Simulation summary

Within GGA-PBEsol, K5AuP2 [R-3m] (remark: doubtful) is found to have a static dielectric constant of 15.
Within GGA-PBEsol, Sr2Zr3O8 [C2/m] is found to have a static dielectric constant of 17.
Within GGA-PBEsol, Cs5AuO2Te [P4/mmm] (remark: doubtful) is found to have a static dielectric constant of 11.
Within GGA-PBEsol, alpha-anhydrous cadmium sulfate is found to have a static dielectric constant of 9.
BaTiSe3 [P3m1] (+1.5% shear strain between [0001] and [11-20]) was studied in GGA-PBEsol (remark: doubtful), where its static dielectric constant equals 25.
Within GGA-PBEsol, Sn2SiGeO8 [I-4m2] is found to have a static dielectric constant of 14.
NaMgSb [P4/nmm] was studied in GGA-PBEsol (remark: doubtful), where its static dielectric constant equals 17.
Within r2SCAN meta-GGA, Na2Ba2UO2S4 [P-1] (+4.5% biaxial strain in the (001) plane, other dimensions held) is found to have a static dielectric constant of 13.
Within GGA-PBEsol, Ac2HfN2S2 [I4/mmm] (remark: doubtful) is found to have a static dielectric constant of 108.
Within GGA-PBEsol, Sr3Sc2O6 [I4/mmm] is found to have a static dielectric constant of 29.
Within r2SCAN meta-GGA, lanthanum monosilicate [C2/c] (+1.5% biaxial strain in the (001) plane) is found to have a static dielectric constant of 13.
In experiments on unstrained La2O3 (hexagonal, P-3m1), the static permittivity is 30. Within GGA-PBEsol, hexagonal lanthanum sesquioxide [P-3m1] (+1% uniaxial strain along [11-20]) is found to have a static dielectric constant of 26.
Rb2YBiS4 [P2/m] was studied in GGA-PBEsol, where its static dielectric constant equals 19.
SrCuTeF [P4/nmm] was studied in GGA-PBEsol, where its static dielectric constant equals 14.
Sc2GaAlN4 [I-4] (-1.5% uniaxial strain along [110]) was studied in GGA-PBEsol, where its static dielectric constant equals 12.
Experiment gives unstrained Sr2TiO4 (I4/mmm) a static permittivity of 50. Ruddlesden-Popper distrontium titanate (+3% uniaxial strain along [110]) was studied in GGA-PBEsol, where its static dielectric constant equals 197.